Relaxed structures from a DFT study of a regular Si-N bond near the interface of nitrided SiO2 on the polar faces of 4H-SiC

They can include metastable forms and reference structures, such as a clean host or a free molecule. Learned potentials proposed many of the starting structures, and made any amorphous part.

A reaction's end (C83H5N13O63Si122), relaxed in r2SCAN:
286
Lattice="11.0972 0 0 -0.4268 11.089 0 -0.4669 -0.38 26.8402" pbc="T T T"
C 8.002 0.717 0.543
C 2.042 2.059 0.707
C 6.352 6.508 0.745
C 3.301 7.29 0.689
C 0.228 7.947 0.697
C 10.152 2.941 0.799
N 5.016 1.365 0.924
C 1.231 5.053 0.861
N 8.389 8.778 0.88
N 5.42 9.558 0.858
N 2.462 10.238 0.932
N 10.555 10.963 0.889
N 7.107 3.597 0.971
N 4.207 4.274 0.962
N 9.263 5.814 1.004
Si 7.118 10.002 1.241
Si 1.589 0.315 1.347
Si 9.745 1.132 1.302
Si 5.042 7.845 1.277
Si 2.008 8.542 1.339
Si 10.059 9.281 1.295
Si 6.69 1.893 1.357
Si 3.771 2.578 1.358
Si 0.782 3.327 1.428
Si 8.789 4.126 1.432
Si 5.854 4.767 1.427
Si 2.96 5.507 1.416
Si 8.061 7.066 1.395
Si 4.151 10.745 1.357
Si -0.144 6.24 1.464
C 1.589 0.359 3.239
C 9.696 1.116 3.206
C 6.719 1.837 3.241
C 5.004 7.753 3.192
C 2.004 8.477 3.23
C 10.136 9.219 3.205
C 7.14 10.011 3.174
C 4.152 10.711 3.243
C 3.723 2.572 3.253
C 0.758 3.315 3.291
C 8.841 4.068 3.296
C 5.865 4.808 3.294
C 2.894 5.545 3.285
C -0.109 6.266 3.313
C 7.99 7.036 3.27
Si 8.848 10.466 3.837
Si 6.286 0.116 3.87
Si 3.297 0.847 3.883
Si 0.312 1.583 3.877
Si 8.417 2.33 3.883
Si 5.435 3.068 3.893
Si 2.465 3.808 3.908
Si 10.557 4.539 3.918
Si 7.565 5.306 3.915
Si 4.593 6.041 3.899
Si 1.602 6.763 3.903
Si 9.699 7.515 3.899
Si 6.71 8.275 3.851
Si 3.721 8.982 3.859
Si 0.732 9.717 3.867
C 8.843 10.444 5.743
C 6.283 0.101 5.77
C 3.297 0.838 5.777
C 0.309 1.573 5.768
C 8.419 2.316 5.774
C 5.439 3.059 5.78
C 2.455 3.801 5.79
C 10.555 4.534 5.795
C 7.563 5.288 5.795
C 4.586 6.027 5.786
C 1.595 6.754 5.793
C 9.695 7.5 5.785
C 6.702 8.245 5.76
C 3.718 8.966 5.765
C 0.735 9.7 5.764
Si 1.588 0.333 6.386
Si 9.698 1.073 6.38
Si 6.713 1.822 6.403
Si 3.733 2.564 6.401
Si 0.742 3.3 6.4
Si 8.839 4.047 6.398
Si 5.857 4.786 6.413
Si 2.883 5.526 6.411
Si -0.121 6.266 6.405
Si 7.985 7.011 6.409
Si 5.001 7.745 6.409
Si 2.015 8.474 6.414
Si 10.124 9.22 6.399
Si 7.135 9.959 6.392
Si 4.148 10.69 6.4
C 1.587 0.316 8.265
C 9.695 1.057 8.256
C 6.71 1.812 8.291
C 3.734 2.556 8.279
C 0.739 3.293 8.281
C 8.831 4.04 8.27
C 5.85 4.772 8.302
C 2.882 5.514 8.291
C -0.127 6.259 8.284
C 7.985 6.994 8.302
C 4.996 7.726 8.302
C 2.01 8.46 8.313
C 10.123 9.21 8.292
C 7.13 9.942 8.284
C 4.142 10.675 8.295
Si 7.993 0.574 8.91
Si 4.998 1.313 8.918
Si 2.033 2.029 8.872
Si 10.097 2.788 8.857
Si 7.134 3.541 8.924
Si 4.146 4.277 8.944
Si 1.171 5.047 8.895
Si 9.272 5.753 8.926
Si 6.275 6.494 8.938
Si 0.295 7.971 8.944
Si 8.416 8.719 8.925
Si 5.424 9.441 8.934
Si 2.431 10.183 8.94
Si -0.542 10.932 8.918
Si 3.292 7.227 8.957
C 2.034 2.007 10.729
C 10.088 2.775 10.707
C 7.995 0.562 10.799
C 4.987 1.298 10.807
C 7.137 3.531 10.817
C 1.174 5.05 10.764
C 9.275 5.738 10.829
C 6.276 6.48 10.835
C 8.415 8.714 10.817
C 5.415 9.416 10.835
C 2.418 10.165 10.849
C -0.541 10.928 10.821
C 4.146 4.264 10.857
C 3.282 7.207 10.871
C 0.278 7.956 10.855
Si 0.732 3.275 11.153
Si 9.707 1.079 11.421
Si 6.703 1.791 11.4
Si 3.691 2.527 11.435
Si 8.864 3.998 11.428
Si 7.992 6.985 11.43
Si 7.122 9.932 11.436
Si 4.137 10.657 11.439
Si 1.58 0.33 11.479
Si 5.866 4.756 11.478
Si 2.858 5.478 11.52
Si -0.12 6.216 11.494
Si 4.99 7.682 11.502
Si 1.981 8.432 11.486
Si 10.113 9.217 11.465
C 0.732 3.265 12.879
C 6.684 1.776 13.248
C 9.717 1.099 13.324
C 3.657 2.513 13.332
C 8.896 3.97 13.346
C 7.998 6.987 13.292
C 7.111 9.93 13.322
C 4.125 10.627 13.323
C 5.906 4.735 13.396
C 4.974 7.639 13.432
C 1.959 8.414 13.372
C 10.101 9.243 13.374
C 1.568 0.343 13.455
C 2.849 5.428 13.501
C -0.13 6.185 13.459
Si 6.244 0.062 13.918
Si 0.346 1.768 13.89
Si 8.382 2.274 13.893
Si 5.395 2.993 13.89
Si 2.21 3.655 13.906
Si -0.384 4.31 13.903
Si 7.665 5.255 13.91
Si 3.68 8.903 13.923
Si 8.795 10.484 13.936
Si 3.304 0.789 13.965
Si 9.669 7.52 13.967
Si 6.703 8.192 13.967
Si 4.601 5.871 14.141
Si 1.565 6.667 14.112
Si 0.7 9.682 14.051
C 0.717 3.218 15.203
H 6.729 8.2 15.447
O 8.299 2.1 15.534
O 7.982 5.411 15.509
O 3.471 8.886 15.544
O 3.55 0.808 15.602
N 5.32 2.832 15.589
O 8.541 10.673 15.578
N 6.261 0.231 15.679
N 9.491 7.749 15.681
O 4.762 5.639 15.799
N 0.705 9.413 15.804
N 1.606 6.774 15.895
H 6.19 3.154 16.021
Si 7.864 0.652 16.176
Si 4.976 1.285 16.239
H 0.696 3.187 16.292
Si 2.102 8.431 16.286
Si 8.938 6.303 16.451
Si 10.438 8.788 16.704
O 10.31 5.451 16.798
Si 0.572 6.278 17.22
Si 5.139 5.005 17.268
O 6.594 4.214 17.407
O 8.077 6.778 17.695
O 0.003 7.719 17.745
O 7.822 0.854 17.75
O 4.837 1.494 17.848
O 2.553 8.482 17.809
O 9.734 9.725 17.837
O 4.012 4.042 17.966
H 6.756 3.747 18.233
O 5.418 6.274 18.248
Si 4.017 2.604 18.73
O 1.157 5.728 18.651
Si 6.844 6.891 18.71
O 0.279 0.71 18.774
O 2.499 2.089 18.927
O 6.514 8.461 18.878
Si 9.989 10.552 19.201
Si 7.642 0.625 19.327
Si 2.503 8.959 19.329
O 2.087 10.521 19.35
Si 1.713 0.829 19.527
O 6.347 -0.267 19.707
O 9.003 -0.083 19.787
O 4.013 8.92 19.878
Si 5.582 9.248 19.93
O 7.589 2.09 20.008
O 7.439 6.166 20.028
Si 0.709 6.507 20.042
O 10.161 6.449 20.136
O 1.5 7.944 20.114
O 4.687 2.7 20.196
O -0.403 9.904 20.552
Si 8.819 5.81 20.803
O 8.914 4.185 20.946
O 1.398 0.964 21.126
Si 7.952 2.945 21.346
O 1.185 5.742 21.392
O 6.022 8.679 21.374
Si 5.145 2.657 21.741
Si 0.621 -0.306 21.807
O 6.521 3.512 21.877
O 7.61 10.537 22.179
O 5.536 1.164 22.253
O 8.637 6.427 22.271
O 8.656 1.992 22.458
O 3.952 3.154 22.698
Si 6.611 9.375 22.684
O 10.525 0.189 22.761
O 1.256 10.011 22.765
Si 8.968 0.484 22.984
Si 1.299 5.846 22.994
O 2.36 6.977 23.44
O 1.831 4.429 23.53
Si 7.759 6.765 23.56
O 7.371 8.317 23.593
O 5.41 9.989 23.557
Si 5.291 0.401 23.661
O 6.44 5.827 23.65
O -0.091 6.187 23.734
O 3.707 0.33 23.854
Si 3.184 3.709 24.003
Si 2.043 10.428 24.128
O 8.578 0.162 24.543
O 4.23 4.723 24.71
O 4.605 7.369 24.692
Si 5.316 5.913 24.803
Si 3.008 7.583 24.782
O 6.089 1.107 24.899
O 8.654 6.585 24.872
O 2.599 9.126 24.881
O 1.509 0.173 25.116
O 2.651 2.592 25.053
Si 10.152 6.095 25.104
O -0.04 2.201 25.201
O 8.278 2.48 25.371
Si 7.589 0.989 25.543
O 10.027 4.514 25.465
Si 1.437 1.693 25.672
Si 9.763 2.962 25.831
O 2.54 6.753 26.105
O -0.242 7.172 26.125
O 6.132 5.867 26.191
H 0.807 4.677 26.611

A reaction's end (C83H5N13O63Si122), relaxed in HSE06:
286
Lattice="11.0972 0 0 -0.4268 11.089 0 -0.4669 -0.38 26.8402" pbc="T T T"
C 7.991 0.7 0.561
C 2.033 2.061 0.73
C 3.29 7.291 0.704
C 0.206 7.943 0.694
C 10.132 2.938 0.82
C 6.338 6.516 0.764
N 5.009 1.376 0.949
C 1.216 5.058 0.885
N 8.375 8.786 0.911
N 5.407 9.565 0.892
N 10.546 10.969 0.92
N 7.097 3.607 0.995
N 4.196 4.283 0.996
N 9.249 5.822 1.031
N 2.452 10.248 0.964
Si 9.732 1.133 1.327
Si 5.028 7.853 1.304
Si 1.993 8.549 1.348
Si 10.048 9.286 1.314
Si 7.105 10.007 1.275
Si 1.58 0.323 1.377
Si 6.684 1.901 1.37
Si 3.762 2.588 1.384
Si 0.768 3.331 1.444
Si 2.948 5.516 1.443
Si 8.047 7.075 1.421
Si 4.141 10.757 1.385
Si 8.777 4.135 1.452
Si 5.844 4.777 1.455
Si -0.16 6.248 1.484
C 9.685 1.132 3.228
C 4.994 7.773 3.215
C 1.993 8.496 3.243
C 10.127 9.237 3.224
C 7.13 10.029 3.201
C 1.58 0.378 3.264
C 6.713 1.855 3.259
C 3.715 2.591 3.276
C 0.748 3.333 3.308
C 8.833 4.087 3.316
C 5.857 4.828 3.318
C 2.884 5.564 3.309
C -0.119 6.287 3.333
C 7.979 7.056 3.293
C 4.143 10.732 3.268
Si 6.278 0.139 3.892
Si 3.288 0.869 3.904
Si 0.301 1.603 3.896
Si 8.409 2.351 3.902
Si 5.429 3.089 3.91
Si 2.455 3.829 3.925
Si 10.549 4.56 3.934
Si 7.558 5.328 3.934
Si 4.585 6.063 3.918
Si 1.592 6.786 3.919
Si 9.69 7.537 3.916
Si 6.7 8.298 3.872
Si 3.71 9.005 3.876
Si 0.723 9.737 3.884
Si 8.839 10.485 3.857
C 6.277 0.137 5.79
C 3.291 0.872 5.795
C 0.301 1.606 5.786
C 8.413 2.35 5.792
C 5.434 3.092 5.797
C 2.449 3.833 5.806
C 10.55 4.568 5.811
C 7.558 5.324 5.812
C 4.582 6.062 5.802
C 1.589 6.79 5.806
C 9.688 7.537 5.8
C 6.696 8.282 5.778
C 3.711 9.003 5.781
C 0.728 9.735 5.78
C 8.837 10.478 5.761
Si 1.582 0.369 6.401
Si 9.691 1.108 6.397
Si 6.708 1.859 6.42
Si 3.729 2.599 6.415
Si 0.737 3.334 6.412
Si 8.834 4.083 6.411
Si 5.853 4.823 6.426
Si 2.877 5.563 6.419
Si -0.127 6.303 6.414
Si 7.979 7.049 6.423
Si 4.995 7.783 6.421
Si 2.008 8.512 6.426
Si 10.118 9.257 6.415
Si 7.13 9.998 6.41
Si 4.142 10.728 6.416
C 1.585 0.364 8.28
C 9.69 1.103 8.275
C 6.707 1.862 8.309
C 3.734 2.604 8.292
C 0.737 3.336 8.293
C 8.828 4.089 8.282
C 5.849 4.821 8.313
C 2.879 5.562 8.296
C -0.133 6.309 8.289
C 7.982 7.045 8.314
C 4.993 7.777 8.311
C 2.006 8.511 8.322
C 10.12 9.26 8.307
C 7.128 9.994 8.303
C 4.14 10.727 8.312
Si -0.116 -0.105 8.934
Si 7.987 0.629 8.933
Si 4.998 1.366 8.938
Si 2.036 2.078 8.885
Si 10.093 2.837 8.865
Si 7.132 3.593 8.936
Si 4.145 4.327 8.948
Si 1.164 5.096 8.888
Si 9.269 5.804 8.933
Si 6.273 6.547 8.944
Si 8.413 8.772 8.939
Si 5.421 9.495 8.944
Si 3.289 7.279 8.955
Si 0.293 8.022 8.95
Si 2.43 10.235 8.952
C 2.047 2.068 10.745
C 10.085 2.835 10.713
C 1.165 5.109 10.747
C -0.109 -0.097 10.838
C 7.988 0.634 10.829
C 4.993 1.368 10.831
C 7.139 3.598 10.83
C 9.273 5.801 10.835
C 6.276 6.546 10.838
C 8.415 8.78 10.831
C 5.413 9.484 10.842
C 4.148 4.33 10.854
C 3.28 7.271 10.859
C 0.279 8.018 10.857
C 2.423 10.23 10.86
Si 0.732 3.335 11.138
Si 9.709 1.144 11.434
Si 6.7 1.874 11.437
Si 8.867 4.063 11.438
Si 7.991 7.048 11.434
Si 7.118 9.999 11.448
Si 1.59 0.396 11.498
Si 3.706 2.602 11.457
Si 5.866 4.823 11.477
Si 2.844 5.542 11.485
Si -0.119 6.277 11.488
Si 4.986 7.752 11.49
Si 1.985 8.496 11.481
Si 10.118 9.28 11.472
Si 4.139 10.727 11.454
C 0.733 3.33 12.862
C 9.726 1.17 13.335
C 6.684 1.886 13.308
C 8 7.06 13.297
C 7.106 10.009 13.332
C 4.134 10.715 13.341
C 3.689 2.616 13.365
C 8.905 4.048 13.359
C 5.908 4.834 13.391
C 2.822 5.503 13.419
C -0.126 6.253 13.44
C 4.967 7.722 13.41
C 1.968 8.488 13.364
C 10.111 9.311 13.38
C 1.591 0.419 13.482
Si 6.25 0.161 13.933
Si 0.361 1.841 13.884
Si 8.406 2.354 13.921
Si 2.211 3.738 13.874
Si -0.369 4.385 13.893
Si 7.668 5.335 13.922
Si 3.683 8.987 13.92
Si 8.801 10.549 13.933
Si 3.333 0.892 13.995
Si 5.421 3.131 13.988
Si 4.548 5.961 14.047
Si 9.678 7.582 13.96
Si 6.699 8.264 13.964
Si 1.57 6.738 14.077
Si 0.717 9.745 14.059
C 0.739 3.298 15.173
H 6.713 8.262 15.443
O 7.971 5.453 15.532
O 3.488 8.964 15.541
O 3.636 0.978 15.617
O 8.383 2.172 15.572
O 8.543 10.726 15.567
N 6.287 0.407 15.675
O 4.532 5.665 15.682
N 9.506 7.777 15.669
N 5.38 3.108 15.751
N 0.736 9.436 15.803
N 1.653 6.815 15.853
Si 7.904 0.72 16.184
Si 5.05 1.47 16.283
H 0.736 3.272 16.261
Si 2.135 8.458 16.278
Si 8.999 6.312 16.444
Si 5.006 4.503 16.733
O 10.403 5.473 16.651
Si -0.617 8.781 16.688
H 8.501 3.361 17.125
Si 0.633 6.281 17.166
O 6.093 5.215 17.7
O 8.222 6.803 17.743
O 0.042 7.698 17.714
O 7.902 0.824 17.761
O 3.921 3.925 17.834
O 2.586 8.453 17.806
O 9.795 9.71 17.82
O 4.894 1.512 17.897
O 8.625 3.786 17.981
H 9.499 3.508 18.258
Si 6.889 6.349 18.523
O 1.157 5.666 18.598
Si 3.993 2.581 18.748
O 5.97 7.678 18.707
O 0.266 0.678 18.842
O 2.506 1.99 18.952
Si 10.014 10.478 19.218
Si 7.615 0.367 19.275
Si 2.46 8.864 19.347
O 6.017 10.335 19.331
O 2.058 10.429 19.374
Si 1.715 0.749 19.572
Si 5.528 8.832 19.747
O 8.995 -0.27 19.774
O 7.437 5.83 19.942
Si 0.679 6.382 20.019
O 3.936 8.776 19.98
O 7.418 1.709 20.141
O 10.143 6.2 20.114
O 1.422 7.844 20.073
O 4.609 2.771 20.219
O -0.373 9.834 20.564
Si 8.8 5.513 20.748
O 8.928 3.888 20.887
O 1.419 0.883 21.171
O 6.194 8.459 21.163
Si 7.911 2.702 21.332
O 1.191 5.677 21.391
Si 5.122 2.604 21.738
Si 0.208 10.698 21.833
O 6.537 3.379 21.878
O 5.44 1.072 22.176
O 8.576 6.129 22.218
O 7.614 10.408 22.164
O 8.628 1.832 22.5
Si 6.609 9.204 22.514
O 10.523 0.07 22.772
O 3.988 3.115 22.751
O 1.259 9.936 22.803
Si 8.965 0.331 23.003
Si 1.293 5.782 22.995
O 5.336 9.82 23.284
O 7.342 8.151 23.447
O 1.842 4.37 23.52
Si 7.738 6.601 23.491
O 2.338 6.919 23.459
Si 5.29 0.242 23.556
O 6.407 5.7 23.686
O -0.089 6.11 23.752
O 3.73 0.219 23.889
Si 3.188 3.664 24.03
Si 2.036 10.366 24.164
O 8.616 0.016 24.57
O 4.584 7.316 24.682
O 6.143 0.877 24.799
O 4.198 4.684 24.772
Si 5.294 5.865 24.833
O 8.646 6.533 24.806
Si 2.99 7.526 24.796
O 2.558 9.057 24.927
O 1.515 0.143 25.136
O 2.645 2.548 25.07
Si 10.13 6.048 25.108
O -0.046 2.169 25.232
O 8.281 2.364 25.369
Si 7.606 0.867 25.525
O 9.981 4.471 25.49
Si 1.431 1.662 25.692
Si 9.74 2.913 25.843
O 2.547 6.72 26.14
O -0.295 7.138 26.142
O 6.102 5.875 26.224
H 0.788 4.684 26.636

A reaction's end (C83H5N13O63Si122), relaxed in HSE06:
286
Lattice="11.0972 0 0 -0.4268 11.089 0 -0.4669 -0.38 26.8402" pbc="T T T"
C 8.005 0.712 0.561
C 2.045 2.061 0.723
C 3.301 7.292 0.701
C 0.223 7.943 0.707
C 10.151 2.939 0.822
C 6.346 6.509 0.756
N 5.016 1.363 0.949
C 1.228 5.052 0.882
N 8.386 8.777 0.905
N 5.418 9.557 0.885
N 10.554 10.96 0.912
N 7.105 3.596 0.995
N 4.206 4.273 0.987
N 9.258 5.812 1.03
N 2.461 10.236 0.956
Si 9.745 1.129 1.322
Si 5.039 7.845 1.3
Si 10.057 9.278 1.314
Si 7.116 10.001 1.263
Si 1.589 0.314 1.363
Si 6.69 1.891 1.374
Si 3.772 2.578 1.38
Si 0.783 3.325 1.446
Si 5.853 4.766 1.447
Si 2.959 5.508 1.433
Si 8.056 7.065 1.415
Si 2.003 8.54 1.357
Si 4.149 10.744 1.38
Si 8.786 4.125 1.453
Si -0.15 6.239 1.484
C 9.693 1.114 3.222
C 5 7.752 3.209
C 2 8.476 3.245
C 10.132 9.217 3.22
C 7.137 10.01 3.191
C 1.586 0.358 3.253
C 6.716 1.835 3.257
C 3.72 2.571 3.27
C 0.756 3.314 3.307
C 8.838 4.066 3.314
C 5.862 4.808 3.311
C 2.891 5.545 3.301
C -0.113 6.265 3.331
C 7.984 7.035 3.287
C 4.148 10.709 3.262
Si 8.845 10.464 3.849
Si 6.283 0.116 3.884
Si 3.293 0.846 3.896
Si 0.308 1.581 3.889
Si 8.414 2.329 3.896
Si 5.433 3.067 3.905
Si 2.462 3.808 3.92
Si 10.554 4.537 3.93
Si 7.561 5.305 3.929
Si 4.59 6.04 3.912
Si 1.597 6.762 3.916
Si 9.694 7.514 3.912
Si 6.705 8.275 3.865
Si 3.716 8.98 3.873
Si 0.728 9.716 3.878
C 6.278 0.099 5.78
C 3.292 0.836 5.786
C 0.304 1.571 5.776
C 8.414 2.314 5.783
C 5.434 3.057 5.789
C 2.45 3.8 5.799
C 10.55 4.533 5.805
C 7.557 5.287 5.806
C 4.581 6.025 5.796
C 1.589 6.752 5.802
C 9.689 7.498 5.795
C 6.696 8.244 5.77
C 3.713 8.964 5.775
C 0.729 9.698 5.772
C 8.838 10.442 5.751
Si 1.582 0.33 6.39
Si 9.692 1.071 6.384
Si 6.708 1.821 6.409
Si 3.729 2.563 6.406
Si 0.737 3.299 6.404
Si 8.833 4.045 6.403
Si 5.852 4.785 6.42
Si 2.878 5.525 6.416
Si -0.127 6.264 6.41
Si 7.979 7.01 6.416
Si 4.995 7.743 6.416
Si 2.009 8.473 6.42
Si 10.118 9.218 6.405
Si 7.13 9.958 6.398
Si 4.142 10.688 6.405
C 1.579 0.312 8.265
C 9.688 1.054 8.258
C 6.703 1.811 8.294
C 3.728 2.555 8.281
C 0.732 3.292 8.284
C 8.823 4.039 8.274
C 5.843 4.77 8.307
C 2.876 5.512 8.294
C -0.135 6.258 8.286
C 7.978 6.991 8.307
C 4.989 7.723 8.306
C 2.003 8.457 8.316
C 10.116 9.208 8.296
C 7.124 9.94 8.287
C 4.136 10.672 8.297
Si 7.985 0.572 8.909
Si 4.99 1.31 8.916
Si 2.026 2.026 8.866
Si 10.088 2.786 8.852
Si 7.126 3.54 8.925
Si 4.14 4.275 8.945
Si 1.164 5.047 8.892
Si 9.265 5.752 8.927
Si 6.269 6.491 8.94
Si 0.287 7.969 8.944
Si 8.408 8.717 8.926
Si 5.417 9.438 8.932
Si 2.424 10.181 8.938
Si -0.55 10.93 8.916
Si 3.285 7.224 8.956
C 2.024 2.003 10.718
C 10.077 2.772 10.7
C 7.985 0.56 10.795
C 4.978 1.296 10.8
C 7.129 3.53 10.817
C 1.166 5.05 10.757
C 9.267 5.736 10.829
C 6.269 6.475 10.837
C 8.406 8.71 10.816
C 5.407 9.412 10.829
C 2.409 10.163 10.843
C -0.551 10.927 10.815
C 4.138 4.262 10.857
C 3.274 7.203 10.866
C 0.269 7.954 10.851
Si 0.723 3.273 11.132
Si 9.697 1.077 11.412
Si 6.693 1.789 11.391
Si 3.679 2.521 11.424
Si 8.856 3.995 11.42
Si 7.985 6.981 11.427
Si 7.112 9.93 11.429
Si 4.128 10.654 11.427
Si 1.57 0.329 11.468
Si 5.858 4.752 11.479
Si 2.848 5.475 11.514
Si -0.127 6.214 11.489
Si 4.981 7.679 11.493
Si 1.974 8.429 11.475
Si 10.104 9.217 11.456
C 0.722 3.264 12.856
C 6.671 1.774 13.236
C 9.707 1.1 13.313
C 3.639 2.505 13.312
C 8.891 3.968 13.337
C 7.992 6.984 13.294
C 7.099 9.928 13.31
C 4.116 10.624 13.305
C 1.554 0.341 13.433
C 5.898 4.731 13.405
C 4.964 7.635 13.417
C 1.951 8.41 13.359
C 10.09 9.246 13.362
C 2.835 5.424 13.485
C -0.138 6.184 13.451
Si 6.232 0.062 13.906
Si 3.289 0.779 13.945
Si 0.336 1.767 13.865
Si 8.368 2.271 13.879
Si 5.373 2.981 13.88
Si 2.198 3.65 13.884
Si -0.389 4.306 13.884
Si 7.664 5.251 13.898
Si 3.673 8.901 13.904
Si 8.78 10.487 13.925
Si 9.667 7.524 13.953
Si 6.691 8.192 13.954
Si 0.694 9.68 14.029
Si 4.58 5.873 14.13
Si 1.558 6.666 14.101
C 0.709 3.213 15.171
H 6.718 8.198 15.433
O 8.272 2.111 15.517
O 8.022 5.394 15.516
O 3.475 8.879 15.524
O 3.519 0.759 15.579
N 5.236 2.797 15.563
O 8.518 10.686 15.559
N 6.243 0.229 15.663
N 9.492 7.769 15.668
O 4.701 5.669 15.786
N 0.71 9.414 15.775
N 1.608 6.781 15.881
H 6.046 3.148 16.073
Si 7.841 0.662 16.163
Si 4.933 1.254 16.222
H 0.69 3.177 16.259
Si 2.103 8.438 16.261
Si 8.979 6.334 16.446
H 7.244 4.497 16.721
Si 10.458 8.803 16.687
O 10.333 5.462 16.779
Si 5.127 5.026 17.242
Si 0.59 6.29 17.214
O 6.542 4.199 17.317
O 7.824 0.853 17.732
O 8.073 6.734 17.68
O -0.002 7.722 17.726
O 4.809 1.467 17.825
O 2.533 8.512 17.786
O 9.783 9.752 17.814
O 4.053 4.035 17.968
O 5.434 6.269 18.239
O 1.164 5.742 18.646
Si 4.046 2.596 18.728
Si 6.854 6.877 18.715
O 0.292 0.734 18.781
O 2.516 2.103 18.93
O 6.527 8.446 18.87
Si 10.011 10.567 19.191
Si 7.653 0.616 19.307
Si 2.505 8.973 19.311
O 2.092 10.533 19.356
Si 1.727 0.847 19.531
O 6.353 -0.276 19.668
O 9.004 -0.121 19.749
O 4.021 8.916 19.836
Si 5.587 9.248 19.904
O 7.621 2.042 20.036
O 7.463 6.188 20.037
Si 0.717 6.517 20.041
O 10.173 6.443 20.139
O 1.506 7.953 20.092
O 4.693 2.664 20.202
O -0.386 9.93 20.547
Si 8.834 5.793 20.803
O 8.925 4.171 20.923
O 1.41 0.983 21.127
Si 7.965 2.934 21.337
O 1.193 5.771 21.399
O 6.012 8.709 21.36
Si 5.162 2.646 21.74
Si 0.63 -0.283 21.806
O 6.534 3.502 21.866
O 7.624 10.553 22.176
O 5.546 1.162 22.274
O 8.655 6.377 22.284
O 8.668 2.008 22.476
O 3.978 3.152 22.704
Si 6.628 9.385 22.664
O 10.531 0.204 22.756
O 1.261 10.039 22.771
Si 8.976 0.498 22.988
Si 1.307 5.845 23.001
O 1.853 4.424 23.503
O 2.358 6.975 23.462
O 7.4 8.312 23.541
Si 7.774 6.759 23.555
O 5.441 9.988 23.563
Si 5.309 0.393 23.675
O 6.449 5.836 23.674
O -0.075 6.166 23.764
O 3.729 0.314 23.877
Si 3.199 3.71 23.998
Si 2.047 10.437 24.137
O 8.587 0.168 24.545
O 4.233 4.731 24.71
O 4.6 7.374 24.698
Si 5.316 5.923 24.814
Si 3.006 7.587 24.797
O 6.101 1.092 24.919
O 8.667 6.604 24.871
O 2.58 9.124 24.887
O 1.522 0.19 25.124
O 2.654 2.607 25.056
Si 10.154 6.095 25.122
O -0.03 2.22 25.228
O 8.287 2.472 25.398
O 10.012 4.521 25.498
Si 7.601 0.981 25.556
Si 1.448 1.707 25.684
Si 9.766 2.965 25.856
O 2.555 6.77 26.132
O 6.108 5.88 26.214
O -0.249 7.164 26.154
H 0.797 4.676 26.633
